Calculations on cubic HfPbS3 in Pm-3m with r2SCAN meta-GGA yield a calculated energy gap of 1.01 eV.
With r2SCAN+rVV10, we obtain for Ru3Ir2Ni2 in R-3m a DOS near E_F (about ±0.2 eV) of 1.209 states/eV per atom.
With GGA-PBEsol, we obtain for γ-O2Te in P2_12_12_1 (+2% [001] uniaxial strain) a conduction-band effective mass of 0.58 m_0.
With PET-OMat-S (machine-learned potential), we obtain for trigonal Cl6CrRbV in P-31m a shear modulus (VRH average) of 7.84 GPa, a VRH Young's modulus of 20.56 GPa, a highest phonon frequency at q = 0 for the cell used in the calculation of 309.0 1/cm, a relative energy E_rel (reference: P312 ordering) of 11.78 meV atom⁻¹, a ν_VRH of 0.312 and a v_L (polycrystal) of 3.346 km/s.